DFT results

[r²SCAN ΔSCF on HSE06 geometries] non-crystalline HfO₂ layer over a non-crystalline In₃GaZn₂O₈ underlayer, Hf atom (bonded to 6 O at 2.04 to 2.24 Å and 1 Hf at 3.73 Å; 2.1 Å from the defect's centre; 6.0 Å into the amorphous HfO2 from the other interface) at an O vacancy (charge 0; 4.4 Å into the amorphous HfO2 from the interface) in a stack (remark: atoms' shifts narrowly missed their lab check; one small model of the interface; the frozen core made Hf's shifts 21% too large in test molecules): Hf 4f binding energy shift with respect to the same atom without the defect = -0.52 eV
[PBEsol ΔSCF on HSE06 geometries] m-HfO₂(001) on a-SiO₂, Hf atom (bonded to 6 O at 2.01 to 2.23 Å; 2.2 Å from the defect's centre; 4.0 Å into the monoclinic HfO2 from the interface) at an O vacancy (charge 0; 2.5 Å into the monoclinic HfO2 from the interface) in a stack (remark: atoms' shifts narrowly missed their lab check; one small model of the interface; the frozen core made Hf's shifts 21% too large in test molecules): Hf 4f XPS chemical shift from the mean line inside the monoclinic HfO₂ layer of the defect-free stack = -0.56 eV, Hf 4f ΔBE, initial-state part (ref. mean line inside defect-free m-HfO₂) = -0.28 eV, final-state binding-energy shift ΔE_final of Hf 4f w.r.t. the interior average of pristine monoclinic-phase HfO₂ = -0.28 eV
[HSE06 ΔSCF] (110) silicon with HfO₂ over an interlayer of SiO₂, Hf atom (bonded to 6 O at 1.97 to 2.53 Å; 1.9 Å from the defect's centre; 1.1 Å into the amorphous HfO2 from the SiO2/HfO2 interface nearest the channel's upper face) at an O vacancy (charge 0; 0.9 Å into the amorphous HfO2 from the SiO2/HfO2 interface nearest the channel's upper face) in a stack (remark: atoms' shifts narrowly missed their lab check; one small model of the interface; without the defect, a final state kept from drawing electrons into an empty level; a final state kept from drawing electrons into an empty level; the frozen core made Hf's shifts 21% too large in test molecules): Hf 4f binding energy shift with respect to the same atom without the defect = -0.51 eV